Simulation summary

When tetragonal C₂₈H₁₆N₁₀NiS₄ (space group #82) is calculated with r2SCAN+rVV10, the VB1–VB2 splitting in the spin channel of the VBM is 0.26 eV and the energy separation between the spin-up and spin-down valence-band maxima is 0.21 eV.
We ran r2SCAN meta-GGA on Rb3NaRu2O8 (space group P-3m1) and found that its VB1–VB2 splitting in the spin channel of the VBM is 0.00 eV.
When monoclinic CsFeP₂S₇ (space group #5) is calculated with r2SCAN+rVV10, the VB1–VB2 splitting in the spin channel of the VBM is 0.02 eV.
We ran r2SCAN+U+rVV10 on Na6VBr6Cl2 (space group Fm-3m) and found that its VB1–VB2 splitting in the spin channel of the VBM is 0.00 eV.
When orthorhombic CsBiMnSe₃ (space group #63) is calculated with r2SCAN+rVV10, the VB1–VB2 splitting in the spin channel of the VBM is 0.08 eV.
We ran r2SCAN+rVV10 on monoclinic Rb₃ScPu₂Te₆ (space group #12) and found that its VB1–VB2 splitting in the spin channel of the VBM is 0.17 eV.
When rhombohedral Na₃Ag₃MnCl₈ (space group #166) is calculated with r2SCAN+U, the VB1–VB2 splitting in the spin channel of the VBM is 0.00 eV.
When KBa2NpO5 (space group Immm) is calculated with r2SCAN meta-GGA, the VB1–VB2 splitting in the spin channel of the VBM is 0.30 eV.
We ran r2SCAN+rVV10 on monoclinic LiUI₆ (space group #5) and found that its VB1–VB2 splitting in the spin channel of the VBM is 0.10 eV.
We ran r2SCAN meta-GGA on monoclinic Ca₂MgMnSe₄ (space group #10) and found that its VB1–VB2 splitting in the spin channel of the VBM is 0.00 eV.
When triclinic C₁₀H₁₄CoN₈O₂ (space group #2) is calculated with r2SCAN+rVV10, the VB1–VB2 splitting in the spin channel of the VBM is 0.06 eV.
We ran r2SCAN meta-GGA on monoclinic BaCr₄S₇ (space group #14) and found that its VB1–VB2 splitting in the spin channel of the VBM is 0.00 eV.
We ran r2SCAN+rVV10 on Cs2ReI2Br4 (space group I4/mmm) and found that its VB1–VB2 splitting in the spin channel of the VBM is 0.00 eV.
We ran r2SCAN+U on monoclinic WO₂ and found that its VB1–VB2 splitting in the spin channel of the VBM is 0.00 eV.
When monoclinic RaFeF₆ (space group #12) is calculated with r2SCAN+U, the VB1–VB2 splitting in the spin channel of the VBM is 1.15 eV and the energy separation between the spin-up and spin-down valence-band maxima is 0.95 eV.
We ran r2SCAN+U+rVV10 on monoclinic TlMoHBr₆ (space group #5) and found that its VB1–VB2 splitting in the spin channel of the VBM is 0.48 eV.
We ran r2SCAN+U+rVV10 on orthorhombic TiI₂Cl (space group #38) and found that its VB1–VB2 splitting in the spin channel of the VBM is 0.00 eV.
When triclinic AgPd(CO₃)₂ (space group #2) is calculated with r2SCAN meta-GGA, the VB1–VB2 splitting in the spin channel of the VBM is 0.25 eV.
We ran r2SCAN+U on tetragonal GaTaVO₆ (space group #102) and found that its VB1–VB2 splitting in the spin channel of the VBM is 0.56 eV.
We ran r2SCAN+rVV10 on trigonal CsKTcI₆ (space group #149) and found that its VB1–VB2 splitting in the spin channel of the VBM is 0.00 eV.
When Rb2KNpCl6 (space group P21/c) is calculated with r2SCAN+rVV10, the VB1–VB2 splitting in the spin channel of the VBM is 0.00 eV.
We ran r2SCAN+rVV10 on CsCmS2 (space group R-3m) and found that its VB1–VB2 splitting in the spin channel of the VBM is 0.04 eV.
We ran r2SCAN+U on triclinic Li₄MnVW₂O₁₂ (space group #1) and found that its VB1–VB2 splitting in the spin channel of the VBM is 0.66 eV.
We ran r2SCAN meta-GGA on triclinic KMn(SeO₄)₂ (space group #2) and found that its VB1–VB2 splitting in the spin channel of the VBM is 1.03 eV.